Computed values

DFT-r2SCAN predicts that the Cu2Si (001) surface (Immm, orthorhombic) (outermost layer Cu, subsurface Si) has a surface energy of 1.39 J/m².
DFT-r2SCAN predicts that the (10-11) surface of BaSb2O6 (P-31m) (ending in 2 O over Sb) has a surface energy of 0.87 J/m².
DFT-r2SCAN predicts that the Co8Ge (301) surface (I4/mmm, tetragonal) (outermost layer Co8Ge, subsurface Co8Ge) has a surface energy of 1.97 J/m².
DFT-r2SCAN predicts that a (010) slab of matteuccite (NaHSO4·H2O) (outermost layer HO, subsurface H) has a surface energy of 0.21 J/m².
DFT-r2SCAN predicts that the Sc3IrGa3Si2 (10-10) surface (P-62m, hexagonal) (outermost layer Sc, subsurface Si) has a surface energy of 1.37 J/m².
r2SCAN+rVV10 gives the C8H10Cl2MnN4O2 (110) surface (C2/c, monoclinic) (outermost layer Cl, subsurface half a layer of H and H) a surface energy of 0.21 J/m².
DFT-r2SCAN predicts that a (010) slab of aluminium orthovanadate (AlVO4) (C2/m, monoclinic) (outermost layer AlVO4, subsurface AlVO4) has a surface energy of 1.06 J/m².
DFT-r2SCAN predicts that the Ce2Pd2Cd (201) surface (P4/mbm, tetragonal) (outermost layer half a layer of Cd, subsurface Ce) has a surface energy of 1.12 J/m².
DFT-r2SCAN gives the Ti2AlC MAX phase (10-11) surface (outermost layer half a layer of C, subsurface Al) a surface energy of 2.35 J/m².
r2SCAN+rVV10 gives the Ba3SnP3 (100) surface (P21/c, monoclinic) (outermost layer Ba, subsurface SnP) a surface energy of 0.81 J/m².
DFT-r2SCAN predicts that the (010) surface of SrSeO3 (Pnma) (ending in O over SrSeO) has a surface energy of 0.53 J/m².
r2SCAN+U gives the Ag2VF6 (101) surface (P42/mnm, tetragonal) (outermost layer Ag, subsurface F) a surface energy of 0.23 J/m².
DFT-r2SCAN predicts that the (11-20) surface of millerite (NiS) (R3m) (ending in S over Ni) has a surface energy of 0.69 J/m².
r2SCAN+rVV10 predicts that a (10-1) slab of dibismuth triselenide (Bi2Se3) (P21/m, monoclinic) (outermost layer Se, subsurface Se and Bi) has a surface energy of 0.35 J/m².
r2SCAN+rVV10 predicts that the (11-2) surface of (H3O)2ZrF6 (C2/c) (ending in F over H) has a surface energy of 0.40 J/m².
DFT-r2SCAN predicts that a (102) slab of zinc platinocyanide (ZnPt(CN)4) (P42/mcm, tetragonal) (outermost layer N (out of CN), subsurface C (out of CN) and CN) has a surface energy of 0.36 J/m².
DFT-r2SCAN gives the rocksalt hafnium(III) nitride (100) surface (outermost layer HfN, subsurface HfN) a surface energy of 1.67 J/m².
DFT-r2SCAN predicts that the AgGeTaO5 (001) surface (C2/c, monoclinic) (outermost layer half a layer of AgGeO, subsurface O) has a surface energy of 1.20 J/m².
DFT-r2SCAN predicts that the ilmenite silver metaantimonate (0001) surface (R-3, rhombohedral) (outermost layer Ag, subsurface 3 O) has a surface energy of 0.31 J/m².
DFT-r2SCAN gives the (10-12) surface of CaAuAs (P63/mmc) (ending in AuAs over 2 Ca) a surface energy of 0.73 J/m².
DFT-r2SCAN predicts that the Cr2GaN MAX phase (0001) surface (outermost layer half a layer of Ga, subsurface Cr) has a surface energy of 2.08 J/m².
r2SCAN+rVV10 gives the (001) surface of SrYAgTe3 (Cmcm) (ending in half a plane of SrAgTe over Te) a surface energy of 0.59 J/m².
DFT-r2SCAN predicts that the Ba3Sr4O7 (107) surface (Immm, orthorhombic) (outermost layer O, subsurface Ba3Sr4O5) has a surface energy of 0.48 J/m².
DFT-r2SCAN gives the Bi4FeS7 (010) surface (C2/m, monoclinic) (outermost layer Bi4FeS7, subsurface Bi4FeS7) a surface energy of 0.39 J/m².
DFT-r2SCAN gives the (0001) surface of GdH3 (P63/mmc) (ending in H over GdH) a surface energy of 0.60 J/m².
DFT-r2SCAN predicts that the (110) surface of cubic perovskite SrFeO3 (Pm-3m) (ending in half a plane of O over SrFeO) has a surface energy of 1.01 J/m².
DFT-r2SCAN gives the Fe3AlC (11-20) surface (R-3m, rhombohedral) (outermost layer half a layer of Fe, subsurface FeAlC) a surface energy of 2.28 J/m².
DFT-r2SCAN gives the (010) surface of Sr2AgIrO6 (P-1) (ending in O over O and O) a surface energy of 0.74 J/m².
r2SCAN+rVV10 gives the Rb3Nb2Br9 (10-11) surface (P63/mmc, hexagonal) (outermost layer Br, subsurface Rb) a surface energy of 0.22 J/m².
DFT-r2SCAN gives the La5Cu5O13 (100) surface (P4/m, tetragonal) (outermost layer half a layer of La, subsurface CuO) a surface energy of 1.18 J/m².
r2SCAN+U predicts that the BaLa2Cr2TiO9 (110) surface (Cmmm, orthorhombic) (outermost layer half a layer of BaO, subsurface CrO2) has a surface energy of 1.52 J/m².
DFT-r2SCAN predicts that the α-ruthenium tetraphosphide (010) surface (outermost layer P, subsurface P and Ru) has a surface energy of 1.53 J/m².